Computed values

At the ensemble Monte Carlo (on r2SCAN's valleys corrected by HSE06) level, Ag2BeGeO4 (space group #82) shows an electron mobility parallel to the electric field at 600 K (Monte Carlo) of 49 cm²/Vs, an electron ⟨E⟩ at 100 kV/cm, 600 K of 0.089 eV, an average electron velocity over the first 50 nm at 100 kV/cm and 600 K of 0.44 10⁷ cm/s and an electron drift velocity at 100 kV/cm and 600 K of 0.47 10⁷ cm/s.